Li₆Sr₅ intermetallic (space group Cmmm, orthorhombic) was studied in r2SCAN, where its product of bulk resistivity and electron mean free path equals 19.7 10⁻¹⁶ Ω m², its ρ_0λ along the optimal transport axis equals 15.7 10⁻¹⁶ Ω m², its resistivity × electron MFP, worst axis equals 22.6 10⁻¹⁶ Ω m² and its degree of current spin polarization (negative when minority-spin dominated) equals 0.00 %.
ZnInAsTe (space group R3m, rhombohedral) was studied in HSE06, where its theoretical bandgap energy equals 0.9 eV.
Within isotropic Eliashberg theory in r2SCAN, vanadium boride (V₃B₄) (space group Immm, orthorhombic) is found to have an isotropic Eliashberg T_c (r2SCAN, SOC-corrected where applicable) of 0.0 K.
zirconium tin oxide (ZrSnO₃) (space group R3m, rhombohedral) was studied in r2SCAN, where its E_form equals -2.7 eV/atom.
Within r2SCAN, Er2CuS (space group Cmcm) is found to have a volume of 21 Å³/atom.
SrInBi intermetallic (space group P4/nmm, tetragonal) was studied in r2SCAN+rVV10, where its mass density equals 6.32 g cm⁻³, its energy relative to competing phases equals 147 meV/atom, its cohesion energy equals 2.95 eV/atom and its DOS at the Fermi level equals 0.38 per eV per atom.
Bi₂OF₄ (space group C2/c, monoclinic) was studied in r2SCAN+rVV10 with the gap of HSE06, with independent particles, where its film extinction coefficient at 193 nm equals 0.50 and its refractive index n of the film at 193 nm equals 3.04.
Within AMSET without the carriers' screening of phonons (r2SCAN's bands fitted to HSE06's, with spin-orbit coupling), ordered ZnTe₀.₂₅Se₀.₇₅ (space group R3m, rhombohedral) is found to have an AMSET power factor at 900 K and optimal electron doping along the most favourable axis of 5.7 μW/(cm K²), an electrical conductivity at an electron concentration of 10¹⁹ cm⁻³ and 900 K (AMSET) of 127 S/cm and a μ_n from AMSET at 900 K and 10¹⁹ electrons/cm³ of 79 cm²/(V s).
chalcopyrite AgInSe2 (space group I-42d) was studied in r2SCAN, where its κ_L along the highest-κ direction at 300 K (r2SCAN, BTE) equals 0.84 W m⁻¹ K⁻¹.
cadmium manganese telluride (Cd₃MnTe₄) (space group Pmm2, orthorhombic) was studied in HSE06, where its theoretical E_g^dir equals 2.01 eV and its theoretical band gap in the presence of spin-orbit coupling equals 1.80 eV.
strontium zinc iridium oxide (Sr₄ZnIr₃O₁₂) (space group P1̄, triclinic) was studied in r2SCAN, where its largest atom-resolved magnetic moment equals 0.92 μB, its volume magnetization μ_0M equals 0.24 T, its magnitude of the spin polarisation P at the Fermi energy equals 96 % and its energy by which FM order is favored over the best competing order equals 6 meV per magnetic atom.
Within r2SCAN, intrinsic part, bands filled at 300 K, NbSn intermetallic (space group P2₁3, cubic) is found to have a r2SCAN spin Hall conductivity with spin polarization parallel to the spin current of 282 ħ/e S/cm and a spin Hall conductivity (r2SCAN) of -525 ħ/e S/cm.
Within r2SCAN, a (110) slab of Heusler Ni₂HfAl (no spin) is found to have an E_vac − E_F of 4.1 eV.
Within r2SCAN, scandium vanadium silicide (Sc₂V₃Si₄) (space group P2₁/c, monoclinic) is found to have a largest atom-resolved magnetic moment of 0.57 μB, a volume magnetization μ_0M of 0.00 T and a magnitude of the spin polarisation P at the Fermi energy of 0.00 %.
hafnium vanadium oxide (HfV₂O₆) (space group Pbcn, orthorhombic) was studied in r2SCAN+U, where its theoretical Kane energy E_P of the lowest direct interband transition equals 0.00 eV, its theoretical blueshift of the optical absorption onset from the electronic band gap equals 0.27 eV, its birefringence at 589 nm equals 0.450 and its refractive index n (λ = 589 nm) equals 2.49.
Within r2SCAN, chromium hafnium nitride (CrHf₄N₅) (space group R3̄m, rhombohedral) is found to have a net magnetic moment μ of 0.2 Bohr magnetons per atom.
bismuth aluminum sulfide (Bi₃AlS₆) (space group P2₁/m, monoclinic) (temperature: 600, bands: hse06, carriers: holes, doping: 19) was studied in phonons at Γ and the response to a field (r2SCAN+rVV10), where its DC dielectric constant specified in the AMSET settings equals 40.4 and its effective phonon energy for polar optical scattering equals 27 meV.
AlGe₂Sb (space group I4̄2d, tetragonal) (temperature: 300, mass of: Al, mass: 69.7) was studied in Boltzmann equation in r2SCAN+rVV10, with Al's mass set to 69.7, where its coherence fraction κ_C/(κ_P + κ_C) at 300 K from r2SCAN BTE calculations with one element's mass modified equals 0.86 %, its four-phonon contribution to the total scattering rate of heat-carrying phonons at 300 K with one element's mass modified (BTE, r2SCAN) equals 9.0 %, its phonon mean free path at 50% cumulative lattice thermal conductivity at 300 K (BTE, r2SCAN, one element's mass changed) equals 207.6 nm, its κ_ph,a (300 K, r2SCAN BTE, modified mass for one atomic species) equals 19.36 W m⁻¹ K⁻¹, its κ_l,b (300 K, BTE, r2SCAN, mass substitution on one element) equals 19.36 W m⁻¹ K⁻¹ and its lattice thermal conductivity along the c axis at 300 K (BTE, r2SCAN, one element's mass modified) equals 17.54 W m⁻¹ K⁻¹.
Within r2SCAN, Sr₃Mg₆In₅ intermetallic (space group Immm, orthorhombic) is found to have a mass density of 4.26 g cm⁻³, an energy relative to competing phases of 4 meV/atom, a cohesion energy of 2.33 eV/atom and a DOS at the Fermi level of 0.50 per eV per atom.
chromium iridium nitride (Cr₃IrN) (space group Pm3̄m, cubic) was studied in r2SCAN, where its modulus of rigidity (G) equals 141 GPa and its modulus of elasticity equals 340 GPa.
Within r2SCAN, lutetium cadmium oxide (Lu₂CdO₄) (space group Pnma, orthorhombic) is found to have a volume of 13 Å³/atom.
rubidium lutetium cadmium telluride (RbLuCdTe₃) (space group Cmcm, orthorhombic) was studied in r2SCAN+rVV10, where its E_form equals -1.2 eV/atom.
Within r2SCAN, a (311) slab of FePt₅Ga₂ intermetallic (space group Cmmm, orthorhombic) is found to have a specific surface energy of 1.7 J m⁻².
K₂Mg₃SiP₄ (space group C222, orthorhombic) was studied in AMSET without the carriers' screening of phonons (r2SCAN's bands fitted to HSE06's, with spin-orbit coupling), where its μ_p at 900 K from AMSET equals 3 cm²/(V s), its AMSET power factor S²σ at optimal hole doping at 900 K equals 4.7 μW/(cm K²), its AMSET thermopower at 900 K for 10¹⁹ cm⁻³ hole doping equals 482 μV/K, its peak p-type ZT at 900 K with an assumed lattice thermal conductivity equals 0.36, its hole drift mobility along the second-best axis at T = 900 K from AMSET equals 3 cm²/(V s) and its intrinsic hole–polar-phonon scattering rate at 900 K equals 631.1 per ps.